First-principles data

LaPd4B [P6/mmm], neutral Pd antisite on the La site (Pd_{La}) (6-fold site), 36-atom cell, from the pure elements
functional: HSE
remark: doubtful: it includes the strain energy of another functional's geometry
formation energy E_f: 4.1 eV

Pb3Hf2SnO9 [P3m1], neutral Hf-site vacancy (V_{Hf}) (site 1 of 2), 30-atom cell, from the pure elements
functional: HSE
remark: doubtful: it includes the strain energy of another functional's geometry
formation energy E_f: 16.8 eV

ZrTi4VN6 [P1], neutral vanadium antisite on the Ti site (site 4 of 4), 36-atom cell, from the pure elements
functional: HSE
remark: doubtful: it includes the strain energy of another functional's geometry
formation energy E_f: 1.2 eV

Rb4SSe [P4/mmm], neutral S-site vacancy (V_{S}), 48-atom cell, from the pure elements
functional: r2SCAN+rVV10
formation energy E_f: 4.3 eV

Hf2TiSnS8 [P3m1], neutral Ti antisite on the Hf site (Ti_{Hf}) (site 1 of 2), 36-atom cell, from the pure elements
functional: rVV10
formation energy E_f: 0.9 eV

HfTaAl4 [F-43m], neutral Al antisite on the Hf site (Al_{Hf}), 48-atom cell, from the pure elements
functional: r²SCAN
formation energy E_f: 1.8 eV

Hf3ZrTi2N6 [P4/mmm], neutral N-site vacancy (V_{N}) (next to 2 Hf and 4 Ti), 48-atom cell, from the pure elements
functional: DFT-LDA
remark: doubtful: it includes the strain energy of another functional's geometry
formation energy E_f: 3.5 eV

Zr3C2Sn [P63/mmc], neutral Zr vacancy (6-fold site), 36-atom cell, from the pure elements
functional: HSE
remark: doubtful: it includes the strain energy of another functional's geometry
formation energy E_f: 7.6 eV